Computed values

According to r2SCAN, the (110) surface of Sc4FeAl3 [P4/mmm] has a work function of 3.81 eV.